Computed values

| Crystal | Space group | System | measured | Method | Remark | Result |
|---|---|---|---|---|---|---|
| CaZnO2 | Pmmn, no. 59 | - | - | HSE06@PBE | - | calculated energy band gap 4.21 eV |
| Ba2I3Br | P-3m1, no. 164 | - | - | DFT (PBEsol) | - | mean atomic volume 37.6 Å^3/atom |
| zincblende CdSe | - | uniaxial strain ∥ [111]: +0.75% | - | Stillinger-Weber (force field) | - | energy relative to the unstrained structure 0.425 meV/atom; uniaxial stress (tension positive) 0.657 GPa |
| CaGa2SSe3 | P1, no. 1 | - | - | TASK | - | conduction-band effective mass 0.69 m_e |
| pyrite-type SiP2 | Pa-3 | - | SiP2 (phase not stated): bulk modulus 128.4 GPa (298 K) | DFT (r2SCAN) | - | bulk modulus B 120 GPa |
| Sr2PbSb2 | Cmc21, no. 36 | - | - | DFT (r2SCAN) | - | calculated min. direct gap 0.791 eV |
| Zr5Au4Co | P4/mmm, no. 123 | - | - | SevenNet-l3i5 (machine-learned potential) | - | mean atomic volume 19.4 Å^3/atom |
| Sc4P3S | Cmmm, no. 65 | biaxial ε∥ = +0.8%, (100) plane | - | DFT (r2SCAN) | - | lattice parameter along the a axis 7.456 Å; b-axis lattice constant 10.66 Å; lattice parameter c 3.770 Å; density 3.377 g/cc; nearest-neighbor distance averaged over all atoms 2.641 Å; shortest Sc nearest-neighbour distance 2.623 Å |
| Nb3TiGe2Sn2 | P3m1, no. 156 | - | - | DFT-LDA | - | formation energy per atom -0.21 eV atom⁻¹ |
| Pd3InSn2Sb6 | R-3, no. 148 | - | - | MACE-MPA-0 (machine-learned potential) | - | bulk modulus B 66 GPa |
| Sr2GeO2Te2 | C2/m, no. 12 | at p = 6 GPa | - | hybrid DFT (HSE06) | - | maximum distance from Sr to its first-shell neighbors 2.515 Å; ΔV/V0 -9.541 % |
| WV4C5 | P3m1, no. 156 | - | - | AM05 | - | density of states N(E) averaged over approximately EF ± 0.2 eV 0.609 states/eV per atom |
| BiSe2 | P-1, no. 2 | at p = 1 GPa | - | r2SCAN+D3(BJ) | - | harmonic mean of the directional hole effective masses 0.501 m_e |
| NbV4Rh | F-43m, no. 216 | - | - | PET-OMat-S (machine-learned potential) | - | bulk modulus B 183 GPa |
| La2SbS | Imma | on the lattice of La2SbSe | - | DFT (PBEsol) | - | density of states N(E) averaged over approximately EF ± 0.4 eV 0.448 states/eV per atom |
| RhAgNiAl5 | P3m1, no. 156 | at p = 4 GPa | - | hybrid DFT (HSE06) | - | density of states N(E) averaged over approximately EF ± 0.2 eV 0.170 states/eV per atom |
| Co4Pd3Ir | Immm, no. 71 | - | - | DFT (r2SCAN) | - | near-EF spin polarization -57.35 %; largest on-site spin moment 2.122 μ_B |
| Ti3N4 | Pnma | - | - | hybrid DFT (HSE06) | - | mean atomic volume 9.8 Å^3/atom |
| Ta2TiMo9 | Immm, no. 71 | - | - | hybrid DFT (HSE06) | - | formation energy per atom -0.13 eV atom⁻¹ |
| NaCl-type BaO | - | - | smallest direct gap 3.98 eV (NaCl type, single crystal, 2 K, direct gap at X point) | AM05 | - | calculated min. direct gap 2.026 eV |
| Ti3VC2N2 | R-3m, no. 166 | using the Ti3TaC2N2 cell parameters | - | DFT (PBEsol) | - | density of states N(E) averaged over approximately EF ± 0.2 eV 0.436 states/eV per atom |
| BaZnPbGa2 | Imm2, no. 44 | - | - | PET-OMAD-S (machine-learned potential) | - | lowest optical phonon frequency at Γ (imaginary shown as negative) 43.07 cm-1 |
| C24F16N2 | P21/c, no. 14 | - | - | HSE06+D3(BJ) | doubtful: it includes the strain energy of another functional's geometry | formation energy per atom -0.65 eV atom⁻¹ |
| SnRhF6 | R-3, no. 148 | - | - | DFT (r2SCAN) | - | density of states N(E) averaged over approximately EF ± 0.2 eV 0.325 states/eV per atom |
| Fe2Co5Ni3 | P3m1, no. 156 | - | - | PET-OMat-S (machine-learned potential) | - | mean atomic volume 11.0 Å^3/atom |
| Li2CaPH | Cmcm, no. 63 | - | - | DFT (r2SCAN) | - | conduction-band effective mass 1.04 m_e |
| C4H4FN3O | P21/c, no. 14 | at p = 2 GPa | - | SCAN | - | harmonic mean of the directional hole effective masses 2.737 m_e |
| Sr2VSe4 | I4/mmm, no. 139 | - | - | DFT (r2SCAN) | - | density of states N(E) averaged over approximately EF ± 0.2 eV 0.383 states/eV per atom; near-EF spin polarization 81.89 %; largest on-site spin moment 1.446 μ_B |
| C7H10O5 | P21, no. 4 | at p = 6 GPa | - | r2SCAN+D3(BJ) | doubtful | harmonic mean of the directional hole effective masses 5.892 m_e |
| tetragonal MoB | - | uniaxial strain ∥ [001]: -4.5% | - | hybrid DFT (HSE06) | - | density of states N(E) averaged over approximately EF ± 0.2 eV 0.273 states/eV per atom; energy relative to the unstrained structure 36.46 meV/atom; uniaxial stress (tension positive) -26.42 GPa |
| WMoO6 | - | 2D slab | - | hybrid DFT (HSE06) | doubtful | electron affinity 7.52 eV |
| PdGeS2Se | C2/m, no. 12 | - | - | DFT-LDA | doubtful: it includes the strain energy of another functional's geometry | formation energy per atom -0.38 eV atom⁻¹ |